dielectric-dependent PBE0 gives a-Tm$_{0.9}$Ta$_{0.1}$O$_{1.6}$ on top of GaN (remark: a learned potential made the glass; 4f levels left out) a calculated insulator gap of 5.802 eV. dielectric-dependent PBE0 gives a-Al$_{0.9}$Pr$_{0.1}$O$_{1.5}$ on top of GaN (remark: a learned potential made the glass; 4f levels left out) a calculated insulator gap of 6.988 eV.